{"formula": "AlH(CH₃)Br* → AlHBr* + CH₃* reaction on aluminum-terminated γ-TiAl(110)", "xc": "r2SCAN+rVV10//rev-vdW-DF2", "remark": "this method puts whole depositions too far uphill; the slab's lower magnetic state isn't used", "ΔE_rxn (species adsorbed separately) [eV]": 0.44}
{"formula": "reaction InBr(g) → In(g) + Br(g)", "xc": "r2SCAN-D4//ωB97X-D3(BJ)", "remark": "not checked against measurements", "BDE(0 K) [eV]": 3.94}
{"formula": "NH₂/NH-terminated amorphous Si₃N₄ (4.3 NH₂/nm², 4.3 NH/nm²)", "case": "reaction Mo(cht)(CO)3 → Mo(cht)(CO)2* + CO (Mo(cht)(CO)3 = tricarbonyl(cycloheptatriene)molybdenum), 1.16 nm² cell", "xc": "ωB97M-V//r2SCAN+rVV10", "remark": "not checked against measurements; its edge-sharing tetrahedra may be unusually reactive; one patch of a glass that a learned potential made; the slab has a lower form", "energy change of reaction from isolated reactants to adsorbed products [eV]": -0.32, "overall energy change of reaction from isolated reactants to isolated products [eV]": -0.14, "reaction energy for desorption of the gaseous product [eV]": 0.18}
{"formula": "PtIn", "sg": "C2/m", "case": "r2SCAN structure, axes b < c < a", "xc": "PBEsol + Boltzmann transport with a constant mean free path", "remark": "the same calculation in r2SCAN missed its lab check; so anisotropic that a polycrystal's value can lie far from the mean", "orientationally averaged weak-field ordinary Hall coefficient at 295 K [×10⁻¹⁰ m³/C]": 0.230}